First-principles data

orthorhombic Cu4AgGa in #65
functional: MACE-MPA-0 (machine-learned potential)
ΔEf: 0.01 eV per atom

orthorhombic CaSn2Te3 in #71
functional: hybrid DFT (HSE06)
remark: doubtful: it includes the strain energy of another functional's geometry
ΔEf: -0.77 eV per atom